First-principles data

## C15 CaAl2 in Fd-3m
PBE+D3(BJ) results
density of states within about 0.4 eV of the Fermi level: 0.515 states/eV per atom

## rock-salt SrS in Fm-3m, (001) surface, 11.8 Å film
DFT-LDA results
surface energy: 0.51 J/m²

## HfTi3O8 in P2, neutral Ti vacancy (site 1 of 3), 24-atom cell
SCAN results
net spin moment of the cell: 4 μB
largest spin moment on one atom: 0.679 μB

## orthorhombic PbBiFeTiO6 in Imm2, no. 44
r2SCAN meta-GGA results
volume: 13.3 Å³ per atom

## tetragonal Mg4ZnO5 (magnesium zinc oxide) in I4/m, no. 87, (1 1 0) surface, 14.2 Å thick
DFT (PBEsol) results
surface energy: 1.72 J/m²

## In2TeSe in P3m1, sheet, 3 layers
r2SCAN+D3(BJ) results
remark: doubtful
ionization potential: 5.60 eV

## rock-salt SrO in Fm-3m, (001) surface, 7.8 Å film
DFT (PBE) results
mean distance to the nearest neighbour: 2.545 Å
distance between the film's outermost nuclei: 5.135 Å
shortest distance between two atoms: 2.522 Å

## fluorite-type CoSi2 in Fm-3m, no. 225, Bi_Si defect, 1 in every 16 substituted
DFT-LDA results
density of states within about 0.4 eV of the Fermi level: 0.316 states/eV per atom